DFT results

Crystal  System  Theory  Remark  Back bonds broken per computational cell
initially bare β-Si3N4(10-10), after adsorbing 6.8 HBr per nm²  1.32 nm² cell  r2SCAN+rVV10  a rebuilt layer, which a real surface needn't reach  6
N/Rh(111) with 12.1 N atoms nm⁻² adsorbed on the originally clean surface  0.75 nm² cell  r2SCAN+rVV10  a rebuilt layer, which a real surface needn't reach; r2SCAN+rVV10's magnetism here may be an artefact  15